First-principles data

magnesium aluminate spinel, Si-on-Mg substitution (Si_Mg) | HSE06 (remark: the host's gap may be too narrow) | (2+/0) thermodynamic transition level above the valence band edge: 6.12 eV | (2+/0) thermodynamic transition level below the conduction band edge: 1.06 eV